DFT results

Task: estimate the GGA-PBEsol result for Au2In2Sb (P-3m1) (+2% biaxial strain in the (0001) plane, other dimensions held) (remark: doubtful).
Answer: mean density of states in a window of roughly ±0.2 eV centred on E_F 0.414 states/eV per atom

Q: What does AM05 give for Sc₄LiAg₃ (P4/mmm, tetragonal)?
A: The mean density of states in a window of roughly ±0.2 eV centred on E_F is 0.957 states/eV per atom.

Q: What does rev-vdW-DF2 give for PdNiPtSi2 (Pmc21)?
A: The mean density of states in a window of roughly ±0.2 eV centred on E_F is 0.152 states/eV per atom.

Q: What does HSE12 give for Hf₂FeIn (P4/mmm, tetragonal)?
A: The mean density of states in a window of roughly ±0.2 eV centred on E_F is 0.450 states/eV per atom.

Task: estimate the mBEEF result for V₃MoC₄ (P4/mmm, tetragonal).
Answer: mean density of states in a window of roughly ±0.2 eV centred on E_F 0.526 states/eV per atom

Q: What does r²SCAN give for CaPdGaGe (R3m, rhombohedral)?
A: The mean density of states in a window of roughly ±0.2 eV centred on E_F is 0.412 states/eV per atom and the average electron speed at the Fermi level is 6.383 10⁵ m/s.

Q: What does WC give for B20 PtAl (P213) (-2.4% uniaxial strain along [001], other dimensions held)?
A: The mean density of states in a window of roughly ±0.2 eV centred on E_F is 0.195 states/eV per atom.

Task: estimate the LDA result for 211 MAX phase vanadium aluminum carbide (-2.4% biaxial strain in the (11-20) plane).
Answer: mean density of states in a window of roughly ±0.2 eV centred on E_F 0.544 states/eV per atom

Task: estimate the rVV10+SOC result for barium digermanide (P6/mmm, hexagonal) (on the lattice of BaSi2).
Answer: mean density of states in a window of roughly ±0.2 eV centred on E_F 0.576 states/eV per atom and average electron speed at the Fermi level 5.306 10⁵ m/s

Q: What does LAK give for Li₂AgIn (F-43m, cubic)?
A: The mean density of states in a window of roughly ±0.2 eV centred on E_F is 0.303 states/eV per atom and the average electron speed at the Fermi level is 11.09 10⁵ m/s.

Task: estimate the WC result for titanium digermanide (I4/mmm, tetragonal) (on the lattice of WGe2).
Answer: mean density of states in a window of roughly ±0.2 eV centred on E_F 0.868 states/eV per atom and average electron speed at the Fermi level 4.366 10⁵ m/s

Task: estimate the r²SCAN result for MoRuCo (P63/mmc) (+2.25% uniaxial strain along [1-100]).
Answer: mean density of states in a window of roughly ±0.2 eV centred on E_F 0.600 states/eV per atom, strain-induced change in total energy 7.835 meV/atom and uniaxial stress (tension positive) 8.671 GPa

Task: estimate the r²SCAN result for Lu₆ZnIn₂ (P-62m, hexagonal).
Answer: mean density of states in a window of roughly ±0.2 eV centred on E_F 1.213 states/eV per atom

Q: What does r2SCAN+SOC give for RhPtAgAl (F-43m, cubic) (at 10 GPa)?
A: The mean density of states in a window of roughly ±0.2 eV centred on E_F is 0.558 states/eV per atom and the average electron speed at the Fermi level is 4.360 10⁵ m/s.

Task: estimate the HSE result for Nb₂V₃Mo (R-3m, rhombohedral).
Answer: mean density of states in a window of roughly ±0.2 eV centred on E_F 0.343 states/eV per atom

Q: What does LDA give for 1T-SiTe2 (P-3m1) (+3% uniaxial strain along [11-20], other dimensions held)?
A: The mean density of states in a window of roughly ±0.2 eV centred on E_F is 0.503 states/eV per atom and the average electron speed at the Fermi level is 4.677 10⁵ m/s.

Task: estimate the HSE result for CaAu₄As₂ (R-3m, rhombohedral) (on the lattice of CaAu4Sb2).
Answer: mean density of states in a window of roughly ±0.2 eV centred on E_F 0.094 states/eV per atom

Task: estimate the LDA result for BaPd2Sb2 (I4/mmm) (+1.2% uniaxial strain along [100]).
Answer: mean density of states in a window of roughly ±0.2 eV centred on E_F 0.398 states/eV per atom, strain-induced change in total energy 1.131 meV/atom and uniaxial stress (tension positive) 1.236 GPa

Task: estimate the r2SCAN+SOC result for LuScMn₄C₄ (F222, orthorhombic).
Answer: mean density of states in a window of roughly ±0.2 eV centred on E_F 0.687 states/eV per atom

Task: estimate the WC result for HfAg₄Zn (F-43m, cubic).
Answer: mean density of states in a window of roughly ±0.2 eV centred on E_F 0.293 states/eV per atom

When WS2 (P63/mmc) is measured, the Young's modulus is 302.4 GPa (monolayer).
Task: estimate the r2SCAN+D3(BJ) result for tungsten disulphide (R-3m, rhombohedral).
Answer: mean density of states in a window of roughly ±0.2 eV centred on E_F 0.380 states/eV per atom, average electron speed at the Fermi level 4.678 10⁵ m/s, isotropic shear modulus μ (Hill approximation) 41.87 GPa, polycrystalline Young's modulus (Hill) 98.55 GPa, single-crystal elastic constant C11 188.3 GPa and single-crystal elastic constant C12 0.02 GPa

Task: estimate the r2SCAN+rVV10 result for La₂Ir₃RhGe₄ (P-4m2, tetragonal) (remark: doubtful: the k-mesh, or the interpolation on it, may be too coarse).
Answer: mean density of states in a window of roughly ±0.2 eV centred on E_F 0.532 states/eV per atom

Task: estimate the vdW-DF-cx result for Mo₅Ni₂ (C2/m, monoclinic) (at 9 GPa).
Answer: mean density of states in a window of roughly ±0.2 eV centred on E_F 0.804 states/eV per atom

Task: estimate the optB88-vdW result for CoFe₂Se₄ (C2/m, monoclinic).
Answer: mean density of states in a window of roughly ±0.2 eV centred on E_F 0.785 states/eV per atom, spin polarization near the Fermi level -14.32 % and highest spin moment of any atom 0.917 μ_B